Simulation summary

Compound & System & Functional & Remark & Result \\
\hline
clean Si(001) 2×1 surface terminated by two atomic layers of Ge & reaction Ge2H6(g) → GeH3* + GeH3* (dissociative adsorption; the two halves go to facing atoms of two dimer rows) at whichever two nearby dimer atoms give the lowest path (bare Ge and bare Ge), 2.36 nm² cell & rev-vdW-DF2//r2SCAN+rVV10 & r2SCAN+rVV10 missed its lab check on barriers & activation energy from the adsorbed state 0.67 eV; ETS relative to separated reactants 0.15 eV; reverse barrier height Eb,rev 1.27 eV; effective energy barrier (largest climb from any state to any later state on the path) 0.67 eV \\
pristine Mo(110) & Al atom (in AlCl; bonded to Cl, and to 4 Mo of the surface) of reacted AlCl3 (split into AlCl (on Mo) and 2 × Cl (on Mo)), coverage 0.89 per nm² & r2SCAN on r2SCAN+rVV10 geometries & other products may be lower & ground-state Bader charge of Al 1.29 e; Q_Bader of Al (final state, incl. core-hole charge) 0.33 e; increase in the adsorbate's Bader electron population with the core hole (an overestimate of the charge transfer) 1.83 \\